## C [Fd-3m], Re on C's site
r²SCAN with HSE06 band edges results
remark: not converged with the cell's size
zero-phonon line for hole capture in charge state -1: 3.28 eV
relaxation energy E_rel (hole capture, initial charge -1): 0.05 eV
spectral width of the emission at T = 300 K (h⁺ capture, initial q = -1): 0.11 eV

## sinoite (disilicon dinitride oxide), Gd_Si
HSE06 results
remark: not checked against measurements
E_ZPL (electron capture, initial charge 0): 5.52 eV
Franck–Condon shift for electron capture at charge 0: 1.46 eV
average phonon energy for electron capture in charge state 0: 78 meV
classical barrier for nonradiative electron capture in the 0 charge state: 2.84 eV
luminescence peak if a centre of charge 0 captures an electron radiatively: 4.07 eV
PL band width W(300 K) for electron capture by the 0 state: 0.83 eV

## 2H-molybdenum ditelluride, Al_Mo
HSE06 results
remark: not checked against measurements
E_ZPL (electron capture, initial charge 0): 0.79 eV
Franck–Condon shift for electron capture at charge 0: 0.16 eV
average phonon energy for electron capture in charge state 0: 8 meV
lower limit of the Huang-Rhys parameter for electron capture at q = 0: 19.8
classical barrier for nonradiative electron capture in the 0 charge state: 0.61 eV
luminescence peak if a centre of charge 0 captures an electron radiatively: 0.63 eV

## ordered Sc0.125Al0.875N [#8], Ru_Al, alloy with ordered site occupancy, 2a crystallographic site with 4 adjacent nitrogen atoms, 1.91 Å away on average
DD-RSH-CAM results
zero-phonon line for hole capture in charge state 0: 3.02 eV
relaxation energy E_rel (hole capture, initial charge 0): 0.85 eV
mean phonon energy Eph for capture of a hole by the 0 charge state: 79 meV
HR factor S, lower limit (h⁺ capture, charge state 0): 10.8
classical activation barrier to radiationless hole capture at a centre of charge 0: 1.38 eV
photoluminescence peak energy for radiative recombination of a valence-band hole with the defect in charge state 0: 2.17 eV

## polar orthorhombic zirconium dioxide, Ag_Zr
r²SCAN with HSE06 band edges results
zero-phonon line for hole capture in charge state -3: 2.91 eV
relaxation energy E_rel (hole capture, initial charge -3): 0.91 eV
mean phonon energy Eph for capture of a hole by the -3 charge state: 59 meV
HR factor S, lower limit (h⁺ capture, charge state -3): 15.4
classical activation barrier to radiationless hole capture at a centre of charge -3: 1.09 eV
spectral width of the emission at T = 300 K (h⁺ capture, initial q = -3): 0.60 eV

## cubic SrTiO3 [Pm-3m], Hf on Sr's site
DD-RSH-CAM results
zero-phonon line for hole capture in charge state +1: 3.87 eV
relaxation energy E_rel (hole capture, initial charge +1): 1.03 eV
mean phonon energy Eph for capture of a hole by the +1 charge state: 93 meV
HR factor S, lower limit (h⁺ capture, charge state +1): 11.1
classical activation barrier to radiationless hole capture at a centre of charge +1: 1.96 eV
photoluminescence peak energy for radiative recombination of a valence-band hole with the defect in charge state +1: 2.84 eV

## zincblende Ge0.5Si0.5, Cd_Si
r²SCAN with HSE06 band edges results
remark: a charge may not be stable
zero-phonon line for hole capture in charge state -2: 0.81 eV

## LiNbO3-type lithium tantalate, B_i
r²SCAN with HSE06 band edges results
remark: a lower state may be missing
zero-phonon line for hole capture in charge state -1: 4.70 eV
relaxation energy E_rel (hole capture, initial charge -1): 0.72 eV
mean phonon energy Eph for capture of a hole by the -1 charge state: 87 meV
HR factor S, lower limit (h⁺ capture, charge state -1): 8.3
classical activation barrier to radiationless hole capture at a centre of charge -1: 5.47 eV
spectral width of the emission at T = 300 K (h⁺ capture, initial q = -1): 0.61 eV

## B3 aluminium phosphide, B_P
r²SCAN with HSE06 band edges results
zero-phonon line for hole capture in charge state -2: 1.46 eV
relaxation energy E_rel (hole capture, initial charge -2): 0.35 eV
mean phonon energy Eph for capture of a hole by the -2 charge state: 41 meV
HR factor S, lower limit (h⁺ capture, charge state -2): 8.5
classical activation barrier to radiationless hole capture at a centre of charge -2: 0.90 eV
spectral width of the emission at T = 300 K (h⁺ capture, initial q = -2): 0.34 eV

## α-germanium monotelluride [#160], Ta_Ge
HSE06 results
remark: this method missed its lab check on levels
E_ZPL (electron capture, initial charge +1): 0.44 eV
Franck–Condon shift for electron capture at charge +1: 0.08 eV
luminescence peak if a centre of charge +1 captures an electron radiatively: 0.36 eV
PL band width W(300 K) for electron capture by the +1 state: 0.15 eV

## Pb2ZrTiO6 [R3m], interstitial Ru
HSE06 results
remark: a lower state may be missing; this method missed its lab check on levels
zero-phonon line for hole capture in charge state +1: 2.23 eV
relaxation energy E_rel (hole capture, initial charge +1): 0.61 eV
mean phonon energy Eph for capture of a hole by the +1 charge state: 52 meV
HR factor S, lower limit (h⁺ capture, charge state +1): 11.8
classical activation barrier to radiationless hole capture at a centre of charge +1: 1.06 eV
photoluminescence peak energy for radiative recombination of a valence-band hole with the defect in charge state +1: 1.61 eV

## boron carbide [#8], Zn_i
r²SCAN with HSE06 band edges results
remark: a lower state may be missing
zero-phonon line for hole capture in charge state 0: 1.91 eV
relaxation energy E_rel (hole capture, initial charge 0): 1.02 eV
spectral width of the emission at T = 300 K (h⁺ capture, initial q = 0): 0.62 eV

## YAG (yttrium aluminum garnet) [#230], Ta_Y
r²SCAN with HSE06 band edges results
zero-phonon line for hole capture in charge state +1: 3.56 eV
relaxation energy E_rel (hole capture, initial charge +1): 0.90 eV
mean phonon energy Eph for capture of a hole by the +1 charge state: 78 meV
HR factor S, lower limit (h⁺ capture, charge state +1): 11.6
classical activation barrier to radiationless hole capture at a centre of charge +1: 1.96 eV
spectral width of the emission at T = 300 K (h⁺ capture, initial q = +1): 0.66 eV

## 3C-silicon carbide [#216], Pt_Si
DD-RSH-CAM results
zero-phonon line for hole capture in charge state 0: 1.36 eV
relaxation energy E_rel (hole capture, initial charge 0): 0.29 eV
mean phonon energy Eph for capture of a hole by the 0 charge state: 82 meV
HR factor S, lower limit (h⁺ capture, charge state 0): 3.5
classical activation barrier to radiationless hole capture at a centre of charge 0: 1.01 eV
photoluminescence peak energy for radiative recombination of a valence-band hole with the defect in charge state 0: 1.08 eV

## ordered Ge0.25Si0.75 [#115], Nb_Si, ordered alloy, 2g site coordinated by 2 Si and 2 Ge, mean distance 2.38 Å
HSE06 results
remark: a charge may not be stable; this method missed its lab check on levels
E_ZPL (electron capture, initial charge +1): 0.55 eV
Franck–Condon shift for electron capture at charge +1: 0.13 eV
average phonon energy for electron capture in charge state +1: 21 meV
classical barrier for nonradiative electron capture in the +1 charge state: 0.35 eV
luminescence peak if a centre of charge +1 captures an electron radiatively: 0.42 eV
PL band width W(300 K) for electron capture by the +1 state: 0.20 eV

## B-Ta2O5 [C2/c], Pb on Ta's site
DD-RSH-CAM results
remark: this method missed its lab check on levels
E_ZPL (electron capture, initial charge 0): 3.80 eV
Franck–Condon shift for electron capture at charge 0: 1.63 eV
average phonon energy for electron capture in charge state 0: 49 meV
lower limit of the Huang-Rhys parameter for electron capture at q = 0: 33.0
classical barrier for nonradiative electron capture in the 0 charge state: 0.72 eV
luminescence peak if a centre of charge 0 captures an electron radiatively: 2.17 eV

## indium gallium zinc oxide [#160], As_i
r²SCAN with HSE06 band edges results
remark: a lower state may be missing
zero-phonon line for hole capture in charge state +1: 2.15 eV
relaxation energy E_rel (hole capture, initial charge +1): 0.88 eV
mean phonon energy Eph for capture of a hole by the +1 charge state: 53 meV
HR factor S, lower limit (h⁺ capture, charge state +1): 16.6
classical activation barrier to radiationless hole capture at a centre of charge +1: 0.46 eV
spectral width of the emission at T = 300 K (h⁺ capture, initial q = +1): 0.58 eV

## rutile (titania), Pd_i
DD-RSH-CAM results
remark: a lower state may be missing; this method missed its lab check on levels
zero-phonon line for hole capture in charge state +3: 2.08 eV
relaxation energy E_rel (hole capture, initial charge +3): 1.27 eV
mean phonon energy Eph for capture of a hole by the +3 charge state: 68 meV
HR factor S, lower limit (h⁺ capture, charge state +3): 18.7
classical activation barrier to radiationless hole capture at a centre of charge +3: 0.13 eV
photoluminescence peak energy for radiative recombination of a valence-band hole with the defect in charge state +3: 0.81 eV

## tetragonal BTO, Sb_Ti
HSE06 results
remark: the perfect host is probably unstable at 0 K; a charge may not be stable; this method missed its lab check on levels
zero-phonon line for hole capture in charge state 0: 3.14 eV
relaxation energy E_rel (hole capture, initial charge 0): 0.91 eV
mean phonon energy Eph for capture of a hole by the 0 charge state: 83 meV
HR factor S, lower limit (h⁺ capture, charge state 0): 11.0
classical activation barrier to radiationless hole capture at a centre of charge 0: 1.37 eV
photoluminescence peak energy for radiative recombination of a valence-band hole with the defect in charge state 0: 2.23 eV

## CuAu-ordered Ga0.5Al0.5As [#115], Sb_Al, chemically ordered alloy
HSE06 results
zero-phonon line for hole capture in charge state +1: 0.93 eV
relaxation energy E_rel (hole capture, initial charge +1): 0.23 eV
mean phonon energy Eph for capture of a hole by the +1 charge state: 27 meV
HR factor S, lower limit (h⁺ capture, charge state +1): 8.4
classical activation barrier to radiationless hole capture at a centre of charge +1: 0.55 eV
photoluminescence peak energy for radiative recombination of a valence-band hole with the defect in charge state +1: 0.71 eV

## 2H-tungsten diselenide [#194], B_W
r²SCAN+rVV10 with HSE06 band edges results
remark: this method missed its lab check on levels
E_ZPL (electron capture, initial charge 0): 0.88 eV
Franck–Condon shift for electron capture at charge 0: 0.09 eV
average phonon energy for electron capture in charge state 0: 19 meV
lower limit of the Huang-Rhys parameter for electron capture at q = 0: 4.9
classical barrier for nonradiative electron capture in the 0 charge state: 1.63 eV
PL band width W(300 K) for electron capture by the 0 state: 0.17 eV

## monoclinic HfO2 [P21/c], interstitial Ag
r²SCAN with HSE06 band edges results
remark: a lower state may be missing; the carriers may be the host's own
E_ZPL (electron capture, initial charge +2): 4.08 eV
Franck–Condon shift for electron capture at charge +2: 1.33 eV
average phonon energy for electron capture in charge state +2: 56 meV
classical barrier for nonradiative electron capture in the +2 charge state: 1.42 eV
PL band width W(300 K) for electron capture by the +2 state: 0.72 eV

## α-quartz silicon dioxide, Zn_i
r²SCAN with HSE06 band edges results
remark: a lower state may be missing; an unsure finite-size correction; a charge may not be stable
zero-phonon line for hole capture in charge state +1: 4.58 eV
relaxation energy E_rel (hole capture, initial charge +1): 2.03 eV
mean phonon energy Eph for capture of a hole by the +1 charge state: 58 meV
classical activation barrier to radiationless hole capture at a centre of charge +1: 0.80 eV
spectral width of the emission at T = 300 K (h⁺ capture, initial q = +1): 0.90 eV

## ordered In0.125Al0.875N [#8], Ni_i, chemically ordered alloy
DD-RSH-CAM results
remark: a lower state may be missing; this method missed its lab check on levels
zero-phonon line for hole capture in charge state +1: 3.26 eV
relaxation energy E_rel (hole capture, initial charge +1): 1.69 eV
mean phonon energy Eph for capture of a hole by the +1 charge state: 51 meV
HR factor S, lower limit (h⁺ capture, charge state +1): 33.3
classical activation barrier to radiationless hole capture at a centre of charge +1: 0.36 eV
photoluminescence peak energy for radiative recombination of a valence-band hole with the defect in charge state +1: 1.57 eV

## zinc-blende GaP [F-43m], F on P's site
r²SCAN with HSE06 band edges results
E_ZPL (electron capture, initial charge +2): 1.42 eV
Franck–Condon shift for electron capture at charge +2: 0.32 eV
average phonon energy for electron capture in charge state +2: 20 meV
lower limit of the Huang-Rhys parameter for electron capture at q = +2: 15.8
classical barrier for nonradiative electron capture in the +2 charge state: 0.96 eV
PL band width W(300 K) for electron capture by the +2 state: 0.31 eV

## cuprite copper(I) oxide, Ru_Cu
HSE06 results
E_ZPL (electron capture, initial charge +1): 1.39 eV
Franck–Condon shift for electron capture at charge +1: 0.09 eV
luminescence peak if a centre of charge +1 captures an electron radiatively: 1.30 eV
PL band width W(300 K) for electron capture by the +1 state: 0.16 eV

## 3R-molybdenum disulphide [#160], Ga_Mo
r²SCAN+rVV10 with HSE06 band edges results
remark: this method missed its lab check on levels
E_ZPL (electron capture, initial charge 0): 1.01 eV
Franck–Condon shift for electron capture at charge 0: 0.06 eV
PL band width W(300 K) for electron capture by the 0 state: 0.13 eV

## bixbyite In2O3 [Ia-3], Na on In's site, on the 24d site with 6 O neighbours at a mean 2.19 Å
HSE06 results
E_ZPL (electron capture, initial charge +1): 1.36 eV
Franck–Condon shift for electron capture at charge +1: 1.44 eV
average phonon energy for electron capture in charge state +1: 98 meV
lower limit of the Huang-Rhys parameter for electron capture at q = +1: 14.7
classical barrier for nonradiative electron capture in the +1 charge state: 0.00 eV

## α-aluminum oxide, Be_Al
r²SCAN with HSE06 band edges + a polaron self-interaction correction results
remark: this method missed its lab check on levels
E_ZPL (electron capture, initial charge 0): 5.99 eV
Franck–Condon shift for electron capture at charge 0: 1.43 eV
average phonon energy for electron capture in charge state 0: 79 meV
lower limit of the Huang-Rhys parameter for electron capture at q = 0: 18.0
classical barrier for nonradiative electron capture in the 0 charge state: 3.62 eV
PL band width W(300 K) for electron capture by the 0 state: 0.83 eV

## wurtzite indium(III) nitride [#186], Fe_i
DD-RSH-CAM results
remark: an unsure finite-size correction; a lower state may be missing; a charge may not be stable; this method missed its lab check on levels
E_ZPL (electron capture, initial charge +3): 0.43 eV
Franck–Condon shift for electron capture at charge +3: 0.46 eV
average phonon energy for electron capture in charge state +3: 62 meV
lower limit of the Huang-Rhys parameter for electron capture at q = +3: 7.4
classical barrier for nonradiative electron capture in the +3 charge state: 0.00 eV

## 2H-tungsten disulphide, Sb_W
r²SCAN+rVV10 with HSE06 band edges results
remark: this method missed its lab check on levels
E_ZPL (electron capture, initial charge 0): 1.24 eV
Franck–Condon shift for electron capture at charge 0: 0.04 eV
PL band width W(300 K) for electron capture by the 0 state: 0.11 eV

## zircon (ZrSiO4), Mg_Zr
r²SCAN with HSE06 band edges + a polaron self-interaction correction results
remark: a charge may not be stable
E_ZPL (electron capture, initial charge -1): 4.98 eV
Franck–Condon shift for electron capture at charge -1: 1.18 eV
average phonon energy for electron capture in charge state -1: 80 meV
lower limit of the Huang-Rhys parameter for electron capture at q = -1: 14.8
classical barrier for nonradiative electron capture in the -1 charge state: 3.07 eV
PL band width W(300 K) for electron capture by the -1 state: 0.75 eV